DFT results

compound & symmetry & case & theory & remark & calculated energy gap [eV] & experiment \\
\hline
HfHg$_{3}$Se$_{2}$Br$_{6}$ & #14 & [100], [010] shear strain component = +2.25% & HSE06 & - & 3.1 & - \\
Pt$_{3}$Mn$_{2}$ & #139 & - & optB88-vdW & not the ground state & 0.0 & - \\
Ga$_{3}$B$_{2}$As$_{4}$Sb & #8 & - & evGW@r2SCAN & - & 1.3 & - \\
AlB$_{4}$N$_{3}$P$_{2}$ & #42 & - & rev-vdW-DF2 & - & 0.7 & - \\
Al$_{5}$InAg & #123 & - & HSE06 & - & 0.0 & - \\
WMoRe2Te8 & Imm2 & - & LDA & - & 0.0 & - \\
L12 PdCu3 & Pm-3m & - & HSE12s & - & 0.0 & PdCu3 (Fm-3m): band gap = 0 eV (a metal, no gap) \\
Zn$_{4}$CoNb$_{5}$ & #123 & - & HSE06 & - & 0.0 & - \\
ZnMg$_{2}$CdS$_{4}$ & #156 & P3m1 atomic arrangement with 20% mixed pairs & HSE06 & - & 3.0 & - \\
SnWS$_{2}$Se$_{2}$ & #160 & pressurized to 3 GPa & MS-B86bl & - & 0.0 & - \\
Cu$_{5}$Ag$_{3}$ & #10 & +3% biaxial strain parallel to (001) & M06-SX & - & 0.0 & - \\
Cu$_{7}$Ag & #187 & pressurized to 12 GPa & WC & - & 0.0 & - \\
Cu$_{4}$CdMgP$_{4}$ & #12 & - & HLE17 & - & 0.0 & - \\
CrNaCs$_{2}$F$_{6}$ & #225 & - & PBEsol & - & 2.2 & - \\
C4Cl4S3 & P-1 & at 3 GPa & HSE06+D3(BJ) & - & 2.7 & - \\
Cd2OSe & I-42d & at 2 GPa & revM06 & - & 2.3 & - \\